According to r2SCAN meta-GGA, Mg2Y on 3C-SiC(001) has an interfacial energy per unit area (γ_int) of 1.17 J m⁻².

According to r2SCAN meta-GGA, Ni3Sb deposited on β-Ga2O3(001) has an interfacial energy per unit area (γ_int) of 1.64 J m⁻².

According to r2SCAN meta-GGA, ZrGa2 deposited on GaN(10-10) has an interfacial energy per unit area (γ_int) of 1.09 J m⁻².

According to r2SCAN meta-GGA, NbZn3 deposited on AlGaN2(0001) has an interfacial energy per unit area (γ_int) of 1.14 J m⁻².

According to r2SCAN meta-GGA, ScGa2 on CdTe(001) has an interfacial energy per unit area (γ_int) of 0.32 J m⁻².

At the r2SCAN meta-GGA level, PtGe2 deposited on Ge(111) shows an interfacial energy per unit area (γ_int) of 0.94 J m⁻².

According to r2SCAN meta-GGA, TaMoN deposited on Cd2SeTe(110) has an interfacial energy per unit area (γ_int) of 0.45 J m⁻².

At the r2SCAN meta-GGA level, Rh2Si on Si(001), with segregated B shows an interfacial energy per unit area (γ_int) of 0.50 J m⁻².